r²SCAN+rVV10 predicts that the reaction H(surface) + 1/2 I2(g) → I(surface) + 1/2 H2(g) on H-passivated Si(111) (one H per top Si atom) in which 2.6 H/nm² have been swapped for I (surface unit cell of 1.15 nm²) (remark: this method missed its lab check on metals) has a mean reaction energy (from zero up to this coverage) of -1.05 eV. HSE06//r²SCAN+rVV10 gives the reaction HCl(g) → HCl(surface, split or whole) on rearranged NH2/NH-terminated amorphous Si3N4 after adsorption of 0.9 HCl/nm² (surface unit cell of 1.16 nm²) (remark: not checked against measurements; a rebuilt layer, which a real surface needn't reach; its edge-sharing tetrahedra may be unusually reactive; one patch of a glass that a learned potential made) a mean reaction energy (from zero up to this coverage) of -1.97 eV.